Computed values

At the r2SCAN level, Cu4Sn2S5 (R-3m) shows an imaginary part of the dielectric constant due to interband transitions at 0.5 eV of 32, an imaginary part of the dielectric constant due to interband transitions at 0.75 eV of 18, an imaginary part of the dielectric constant due to interband transitions at 1 eV of 7.9, an imaginary part of the dielectric constant due to interband transitions at 1.25 eV of 9.5, an imaginary part of the dielectric constant due to interband transitions at 1.5 eV of 5.4 and an imaginary part of the dielectric constant due to interband transitions at 2 eV of 6.6.

At the r2SCAN level, In7AuLa2 (P4mm) shows an imaginary part of the dielectric constant due to interband transitions at 3 eV of 15 and an imaginary part of the dielectric constant due to interband transitions at 5 eV of 4.7.